Calculated properties

BaAu2Zn5 (space group Immm) | r2SCAN | zz component of the Au electric-field-gradient tensor in its principal axis system: -10.2 ×10²¹ V/m² | EFG asymmetry (Au): 0.16
CuNiMnO₄ (space group Imma) | r2SCAN | Curie-Weiss temperature θCW: -159 K
La₂CoIr (space group Amm2), 193Ir Mössbauer spectrum | r2SCAN | Mössbauer quadrupole splitting of iridium: 3.53 mm/s | zz component of the Ir electric-field-gradient tensor in its principal axis system: 20.4 ×10²¹ V/m² | EFG asymmetry (Ir): 0.89
Ca₁₁Au₄In₉ (space group Cmmm), 197Au Mössbauer spectrum | r2SCAN | Mössbauer quadrupole splitting of gold: 3.87 mm/s | zz component of the Au electric-field-gradient tensor in its principal axis system: 35.2 ×10²¹ V/m² | EFG asymmetry (Au): 0.48
Cr₂FeNi (space group Cmm2) | r2SCAN | bulk resistivity times mean free path along the axis where the product is largest: 23.0 ×10⁻¹⁶ Ω m² | degree of transport spin polarisation: 27 %
SrLaTa₂O₃N₃ (space group P1) | HSE06 + spin-orbit coupling | intrinsic Seebeck coefficient at 900 K: -415 μV K⁻¹
VNi₆Ir₂ (space group C2/m), 193Ir Mössbauer spectrum | r2SCAN | Mössbauer quadrupole splitting of iridium: -1.48 mm/s | zz component of the Ir electric-field-gradient tensor in its principal axis system: -9.40 ×10²¹ V/m² | EFG asymmetry (Ir): 0.33
Cu₂CdSiSe₂S₂ (space group C2) | GW (G0W0@r²SCAN) | calculated direct band gap: 1.90 eV | calculated Eg^SOC: 1.89 eV | calculated lowest direct bandgap including spin-orbit interaction: 1.89 eV
Pt₄AuZn₁₀ (space group R3̄m) | r2SCAN | zz component of the Au electric-field-gradient tensor in its principal axis system: 7.14 ×10²¹ V/m² | EFG asymmetry (Au): 0.00 | unsigned quadrupole coupling constant (QCC) of Au: 94.4 MHz | max. NQR freq. (Au): 47.2 MHz
MoNi₃Pt (space group P1̄) | r2SCAN | zz component of the Mo electric-field-gradient tensor in its principal axis system: 2.85 ×10²¹ V/m² | unsigned quadrupole coupling constant (QCC) of Mo: 1.52 MHz | max. NQR freq. (Mo): 0.432 MHz | zz component of the Pt electric-field-gradient tensor in its principal axis system: 3.56 ×10²¹ V/m² | EFG asymmetry (Pt): 0.37
glaserite-type K₃LuV₂O₈, holes | HSE06 + spin-orbit coupling | max. power factor/τ (T = 300 K): 24 ×10¹⁰ W/(m K² s) | max. power factor/τ (T = 600 K): 31 ×10¹⁰ W/(m K² s) | max. power factor/τ (T = 900 K): 31 ×10¹⁰ W/(m K² s)
NiCN₂ (space group P6₃/mmc) | r2SCAN | velocity of the slowest spin waves: 16 km s⁻¹
Ba₂AuGaTe₅ (space group Cmc2₁), 197Au Mössbauer spectrum | r²SCAN+rVV10 | Mössbauer quadrupole splitting of gold: 3.01 mm/s | zz component of the Au electric-field-gradient tensor in its principal axis system: 28.3 ×10²¹ V/m² | EFG asymmetry (Au): 0.15
La₂RhAuC (space group P4/mmm), 197Au Mössbauer spectrum | r2SCAN | Mössbauer quadrupole splitting of gold: -0.62 mm/s | zz component of the Au electric-field-gradient tensor in its principal axis system: -5.88 ×10²¹ V/m² | EFG asymmetry (Au): 0.00
Pm-3m ScF3(110) on P41212 SiO2(100) | r²SCAN+rVV10 | shortest film–substrate distance: 1.62 Å
K₃Ca₂HfO₆ (space group C2/m) | HSE06 | size of the largest magnetic moment inside any oxygen atomic sphere: 0.38 Bohr magnetons